Calculated properties

* BiCdLi2MgSb [Pmm2, no. 25]: DFT-HSE06 (remark: doubtful: it includes the strain energy of another functional's geometry) energy of mixing from Li2MgCdBi2 and Li2MgCdSb2 in the P-4m2 structure 1.906 meV/atom